Computed values

At the HSE06 level, Ti substituting for Sc in Sc4Ru3In [P4/mmm] (1 in 16) shows a DOS near EF (about ±0.4 eV) of 0.399 states/eV per atom.
According to GAM, the (11-20) face of Hf2ZrC2N [P-3m1, trigonal] (t_film = 9.8 Å) has a WF of 3.4 eV.
According to r²SCAN, a neutral missing Pd atom in PdAg2F5 [P-1, triclinic] (32 atoms per supercell) (remark: doubtful) has a largest on-site spin moment of 0.644 Bohr magnetons.
At the LDA level, Sr2IrAuIn4 [Amm2, orthorhombic] (remark: doubtful: it includes the strain energy of another functional's geometry) shows a formation energy per atom of -0.5 eV atom⁻¹.
According to HSE06, Bi substituting for Te (site 2 of 4) in Ge7SSe2Te4 [Cm] (1 in 12) has a calculated largest eigenvalue gap in the neighborhood of the Fermi level of 0.471 eV and a calculated gap between the highest occupied and lowest unoccupied levels of 0.000 eV.
At the MACE-MPA-0 (machine-learned potential) level, the (110) face of MgTaPt2 [P4/mmm, tetragonal] (t_film = 8.1 Å) shows an E_surf of 1.7 J m-2.
According to WC, the (010) face of Fe3CoNi6 [P21/m, monoclinic] (t_film = 8.0 Å) has a net spin moment of 1.4 μB/atom.
At the vdW-DF3-opt2 level, Cu replacing Au (next to 7 Au and 3 In) in Au7In3 [P-3c1, trigonal] (1 of 42 replaced) (remark: doubtful: it includes the strain energy of another functional's geometry) shows a substitutional energy of 0.1 eV.
According to GAM, Ag replacing Cu in Mo6IrCu [Pm-3, cubic] (1 of 4 replaced) has a substitutional energy of 1.2 eV.
According to PBEsol, the (100) surface of PtNi4Cu4 [I4/mmm] (3.8 Å film) has a DOS near EF (about ±0.2 eV) of 0.966 states/eV per atom and a largest on-site spin moment of 0.732 Bohr magnetons.
According to r²SCAN, the (110) face of Ir3Se2Te4 [C2/m, monoclinic] (t_film = 11.6 Å) has an E_surf of 1.1 J m-2.
At the TM level, a sheet of Hf4Se5Te3 [Pm, monoclinic] (2-layer slab) shows a DOS near EF (about ±0.2 eV) of 0.089 states/eV per atom.